{"compound": "Nb4V2Mo3", "space_group": "P-3m1, #164", "system": "-2% biaxial strain parallel to (0001)", "method": "DFT (r2SCAN)", "volume per atom [Å3/atom]": 16.0}
{"compound": "Co8Ag", "space_group": "I4/mmm, #139", "method": "mBEEF", "remark": "doubtful: it includes the strain energy of another functional's geometry", "enthalpy of formation [eV atom⁻¹]": 0.08}
{"compound": "YRh2GeP", "space_group": "I4mm, #107", "method": "DFT (r2SCAN)", "crystal density [g/cm³]": 8.080, "mean nearest-neighbour distance [Å]": 2.512, "cell parameter a [Å]": 4.030, "unit-cell parameter c [Å]": 10.08, "average Rh-site bond length (4 nearest neighbors) [Å]": 2.416}
{"compound": "IrCu5", "space_group": "P4/mmm, #123", "method": "BEEF-vdW", "calculated VBM–CBM gap [eV]": 0.00}
{"compound": "Ti3Sn", "space_group": "Cmcm", "system": "at 8 GPa", "method": "OFR2", "calculated VBM–CBM gap [eV]": 0.00}
{"compound": "rocksalt rubidium fluoride", "space_group": "Fm-3m, #225", "method": "DFT (LDA)", "remark": "doubtful", "orientationally averaged effective hole mass (harmonic average) [m0]": 2.196}
{"compound": "Ca4Ni4Si3Ge", "space_group": "R3", "system": "+4.5% biaxial strain in the (0001) plane", "method": "DFT (r2SCAN)", "lattice strain Δd/d_0 of the (0001) planes [%]": -3.820}
{"compound": "Pb5HgSe6", "space_group": "C2/m, #12", "method": "GFN1-xTB (tight binding)", "compression modulus [GPa]": 88}